Calculated properties

ZrSSe on ZrS2 with the Se plane at the interface (Se-Zr-S upward), AbC BcA stacking (stacking sequence read from the bottom up, capital letters denote anions, lattice-matched by strain) was studied in rev-vdW-DF2 (remark: not checked against measurements), where its out-of-plane potential difference (top minus bottom, in vacuum) equals 59.6 mV, its rigid-layer shear mode frequency equals 11.5 1/cm and its LB mode frequency (rigid-layer approximation) equals 36.4 1/cm.